DFT results

Compound, System, Theory, Remark, Result
Si-N bond breaking by H3PO4(aq) in SiCN modeled as a Si(CH3)(NH2)2-NHSiH3 cluster, "plus 3 explicit H2O, etchant conc. 1 M, proceeding associatively", PBE0-D3(BJ)/SMD//B3LYP-D4, this method missed its lab check, "Gibbs energy change ΔG for forming the prereaction complex from the separated reactants at 25 °C -27.1 kJ mol⁻¹; ΔG‡(TS1) vs. separated reactants (Si–O formation, 25 °C) 5.3 kJ mol⁻¹; ΔG(INT1, adduct) at 25 °C relative to separated reactants -35.7 kJ mol⁻¹; free energy at 25 °C of the second activated complex (2 hydrogen transfers) relative to the sum of the individual reactant free energies -33.1 kJ mol⁻¹; ΔG(IM2) relative to isolated reactants (adduct, T = 25 °C) -66.8 kJ mol⁻¹; Gibbs free energy change at 25 °C from the separated reactants to the third transition state (2 H transfers) -18.0 kJ mol⁻¹"
gas-phase protolysis Ir(EtCp)(chd) + N2H4 → Ir(NH2NH)(chd) + EtCpH, "EtCpH: 1-ethylcyclopentadiene, chd: 1,3-cyclohexadiene", ωB97M-V//ωB97X-D3(BJ), -, κ_Eck at 100 °C for the highest-lying TS 1; κ_Eck at 200 °C for the highest-lying TS 1; κ_Eck at 300 °C for the highest-lying TS 1; κ_Eck at 400 °C for the highest-lying TS 1